formula & system & functional & remark & quadrupole coupling C_Q of ¹⁷O [MHz] \\
\hline
amorphous oxide of In and Ga in the atomic ratio 1:2 & O atom (bonded to 1 In and 2 Ga; 3.77 Å from the defect) at an O vacancy with one H 4.3 Å away (charge +1; as H on metal; the missing O was bonded to 1 In and 2 Ga; the metals nearest to the vacant site are Ga at 1.9 Å, In at 2.0 Å, Ga at 2.3 Å, In at 2.9 Å and Ga at 3.5 Å) & HSE06 on r²SCAN geometries & such values missed their lab check; a learned potential made the glass & 4.22 \\
amorphous oxide of In and Zn in the atomic ratio 1:3 & O atom (bonded to 1 In and 3 Zn; to 1 In and 4 Zn without the defect; 2.58 Å from the defect) at an O vacancy (charge 0; the missing O was bonded to 2 In and 1 Zn; nearest metals Zn at 1.2 Å, In at 1.9 Å, In at 2.1 Å, Zn at 3.2 Å and Zn at 3.4 Å) & LAK on r²SCAN geometries & such values missed their lab check; a learned potential made the glass & -1.77 \\
amorphous Ga2O3 & O atom (bonded to 3 Ga at 1.82 to 1.89 Å), defect-free, quenched sample 7 & LAK on r²SCAN geometries & such values missed their lab check; a learned potential made the glass & 5.10 \\
amorphous In-Ga-Zn oxide (In:Ga:Zn = 10:1:1) & O atom (bonded to 2 In and 1 Ga at 1.90 to 2.17 Å), defect-free, quenched sample 7 & r²SCAN with semicore states & such values missed their lab check; a learned potential made the glass & 4.93 \\